Calculations on BeLi6O4 [Pban] (temperature: 300, bands: hse06, carriers: holes, doping: 19) with r2SCAN's bands fitted to HSE06's (with spin-orbit coupling) yield a band gap of the bands used, in HSE06 with spin-orbit coupling of 7.20 eV.

Calculations on ZnBe4S5 [Cm] (temperature: 300, bands: hse06, carriers: holes, doping: 19) with r2SCAN's bands fitted to HSE06's (with spin-orbit coupling) yield a band gap of the bands used, in HSE06 with spin-orbit coupling of 3.94 eV.

With r2SCAN's bands fitted to HSE06's (with spin-orbit coupling), we obtain for olivine-type dicalcium germanate a band gap of the bands used, in HSE06 with spin-orbit coupling of 5.46 eV.

Calculations on TaAu3Te4 [P-43m] (temperature: 300, bands: hse06, carriers: electrons, doping: 19) with r2SCAN's bands fitted to HSE06's (with spin-orbit coupling) yield a band gap of the bands used, in HSE06 with spin-orbit coupling of 1.68 eV.